Simulation summary

Compound & Space group & Case & Method & Remark & Defect formation energy [eV] \\
\hline
trigonal TaNbVN₃ & P3, #143 & neutral vacancy on the Nb sublattice (v_Nb), vs. pure elements, 36 atoms/cell & r²SCAN & - & 4.63 \\
tetragonal Pb₂SSe & P4/nmm, #129 & neutral antisite Se on the Pb sublattice (Se_Pb) (next to 1 S and 5 Se), vs. pure elements, 32 atoms/cell & PET-OMAD-S (machine-learned potential) & doubtful: it includes the strain energy of another functional's geometry & 2.08 \\
rhombohedral Ga₃AlO₆ & R3, #146 & neutral vacancy on the Ga sublattice (V_Ga) (site 3 of 3), vs. pure elements, 40 atoms/cell & PW91 & doubtful: it includes the strain energy of another functional's geometry & 9.02 \\
NbPO5 & P4/nmm & neutral O vacancy (next to 1 Nb), 28-atom cell, from the pure elements & GGA-PBEsol & - & 5.87 \\
Ge5Si7 & Cm & neutral Si vacancy (site 2 of 7), 36-atom cell, Ge-rich & SevenNet-l3i5 (machine-learned potential) & - & 2.07 \\
tetragonal Sr₂TiTaO₆ & P4/mmm, #123 & neutral vacancy on the O sublattice (V_O) (next to 2 Ti), vs. pure elements, 30 atoms/cell & vdW-DF-C09 & doubtful: it includes the strain energy of another functional's geometry & 7.10 \\
orthorhombic PbRu₃O₈ & Cmmm, #65 & neutral native O interstitial (Oᵢ), vs. pure elements, 24 atoms/cell & GGA-PBE & - & 1.59 \\
orthorhombic GaAl₅P₆ & C222, #21 & neutral native P interstitial (Pᵢ), vs. pure elements, 24 atoms/cell & r2SCAN+D3(BJ) & doubtful: it includes the strain energy of another functional's geometry & 3.39 \\